First-principles data

When Bi<sub>2</sub>CdO<sub>5</sub> [Pbca, no. 61] (light: 638, lifetime: 1, gap: HSE06, bands: semilocal, shift: -0.17) is calculated with a photovoltaic cell's simulation (drift-diffusion from r²SCAN and HSE06, with an input set by hand) (remark: with an input set by hand), the optical-to-electrical conversion efficiency under 638 nm laser irradiation is 21.7 %, the open-circuit voltage (V<sub>OC</sub>) at a laser wavelength of 638 nm is 0.77 V, the I<sub>sc</sub> per watt of incident laser power at 638 nm is 425 mA/W and the fill factor (FF) under a 638 nm laser is 66 %.

When AgCd<sub>2</sub>AlS<sub>4</sub> [I-42m, no. 121] is calculated with a photovoltaic cell's simulation (drift-diffusion, with HSE06's gap and AMSET on r²SCAN's bands), the optical-to-electrical conversion efficiency under 638 nm laser irradiation is 0.00 %.

We ran a photovoltaic cell's simulation (drift-diffusion, with HSE06's gap and AMSET on r²SCAN's bands) on cubic Mg<sub>2</sub>Ge and found that its optical-to-electrical conversion efficiency under 638 nm laser irradiation is 0.373 %, its fill factor (FF) under a 638 nm laser is 32 %, its I<sub>sc</sub> per watt of incident laser power at 638 nm is 281 mA/W and its open-circuit voltage (V<sub>OC</sub>) at a laser wavelength of 638 nm is 0.04 V.